First-principles data

crystal	system	theory	remark	log10 k<sub>fwd</sub> (s⁻¹) at 200 °C	log10 k<sub>fwd</sub> (s⁻¹) at 300 °C	log10 k<sub>fwd</sub> (s⁻¹) at 400 °C	log10 of the reverse rate coefficient in s⁻¹ per surface site at 300 °C, for unit coverages of the reacting species
the reaction Ru(acac)* → Ru(CH3C(O)CHC(CH2)O)* + H* on Ru(0001)	acac: acetylacetonate	harmonic transition-state theory on RPBE//rev-vdW-DF2	-	1.9	3.6	4.8	4.5
the reaction CH3CH2CH2CH2* → CH3CH2CHCH2* + H* on Mo(110)	-	harmonic transition-state theory on optB88-vdW//rev-vdW-DF2	the same calculation in rev-vdW-DF2 missed its lab check on barriers	11.2	11.5	11.8	6.4